Calculated properties

| compound | space group | method | theoretical band gap [eV] |
|---|---|---|---|
| Li6Zn2In4Ga8Se12S5 | P-3m1 | r2SCAN+rVV10 | 0.9 |
| chalcopyrite BeCN2 | - | HSEsol | 5.1 |